DFT results

Crystal  Symmetry  Case  Method  Remark  Result
orthorhombic ordered Mg0.5Zn0.5O  #26  temperature: 300  Boltzmann equation in r2SCAN  -  avg. lattice thermal conductivity (LTC) at room temperature with the r2SCAN meta-GGA 33.2 W m⁻¹ K⁻¹; smallest eigenvalue of the κL tensor at room temperature (r2SCAN-BTE) 28.25 W m⁻¹ K⁻¹; lattice thermal conductivity anisotropy ratio κ_max/κ_min at room temperature (BTE, r2SCAN) 1.37; average phonon linewidth-to-frequency ratio at room temperature from the Boltzmann transport equation with r2SCAN 0.83 %; r2SCAN BTE coherent share of κ_lat at room temperature 0.50 %
cubic Li3Ca4NbSi4(111)  #215  -  DFT-r2SCAN  may be polar  surface energy γ 0.66 J m⁻²
hexagonal RbBaSb(0001)  #194  -  DFT-r2SCAN  may be polar  surface energy γ 0.39 J m⁻²
hexagonal Ta2VN3  #189  -  DFT-r2SCAN  -  max. atomic moment 0.51 Bohr magnetons; saturation magnetization 0.00 T; abs((N_↑ − N_↓)/(N_↑ + N_↓)) at EF 0.00 %; min(E_non-FM) − EFM -16 meV per magnetic atom
orthorhombic LiCaSb  #62  -  Meep, on r2SCAN with the gap of HSE06  -  wire-grid polarisation extinction ratio for 365 nm light 47.1 dB; WGP transmission T (λ = 365 nm) 61 %
triclinic ordered K0.5Na0.5NiO2  #1  temperature: 300  r2SCAN+U  -  four-phonon scattering fraction for heat-carrying modes at room temperature from the Boltzmann transport equation with r2SCAN+U 12.0 %; r2SCAN+U BTE phonon MFP at 50% thermal conductivity accumulation at room temperature 6.4 nm
DySb  Fm-3m  -  DFT-r2SCAN  -  phonon-limited resistivity at room temperature along the most conductive direction (r2SCAN) 21.99 μΩ-cm; ratio of the largest to the smallest principal resistivity calculated with r2SCAN 1.00; resistivity due to phonon scattering at 77 K, calculated with Ziman's formula 3.78 μΩ-cm; phonon-limited (1/ρ)(dρ/dT) at room temperature from r2SCAN 0.354 % per K; r2SCAN Drude scattering time τ at room temperature 41.3 fs; plasma energy ħω_p (r2SCAN) 2.32 eV
hexagonal Rb3PtIn  #187  -  DFT-r2SCAN  -  calculated density 3.55 g/cm3; cohesive energy 2.27 eV atom⁻¹; N(EF) 0.618 per eV per atom